With r2SCAN on r2SCAN+rVV10 geometries, we obtain for intact adsorbed NH3 on bare anatase TiO2(101) (coverage 0.86 per nm²) a ΔE_vac (adsorbate-covered minus adsorbate-free surface) of -0.78 eV.
Calculations on reacted HBr (split into Br (on Hf) and H (on O)) on amorphous HfO2 bearing 6.7 fluorine atoms per square nanometer (coverage 0.84 per nm²) with r2SCAN on r2SCAN+rVV10 geometries (remark: one small patch, and a learned potential made the glass; the surface is metastable, as it has a lower form; other products may be lower) yield a ΔE_vac (adsorbate-covered minus adsorbate-free surface) of 0.44 eV.